1. O vacancy with 2 of its neighboring O swapped for 2 N, near the a-HfO2/a-In2O3 interface, 0.6 Å into the a-In2O3 from interface 1: HISS (remark: one site in one model; one charge is only metastable; the glass itself may hold the carrier; includes a wider rearrangement of the stack; an unsure charge correction; the same calculation in HSE06 missed its lab check) transition level above valence band of amorphous In2O3 (+2/+1) 3.04 eV, transition level above valence band of amorphous In2O3 (+2/0) 3.22 eV